DFT results

## amorphous SiO2 with 2.1 OSiMe3 and 2.1 OH per nm², O atom (in CH2O2; bonded to C, and to Si of the surface) of reacted HCOOH (turned into C2H5O2 (with CH3 from the slab, on Si)), coverage 0.69 per nm²
PBEsol ΔSCF on r2SCAN+rVV10 geometries results
remark: its lab check passed, but had no case like this; one small patch, and a learned potential made the glass; the surface is metastable, as it has a lower form; other products may be lower
O 1s core-electron binding energy (CEBE) from the adsorbate-free substrate's vacuum level on a scale anchored to one measured line: 536.68 eV
O 1s binding energy shift relative to the substrate peak: -0.86 eV